First-principles data

Q: What does MACE-MPA-0 (machine-learned potential) give for Ta3CrW2C3 [P3m1]?
A: The enthalpy of formation is -0.34 eV/atom.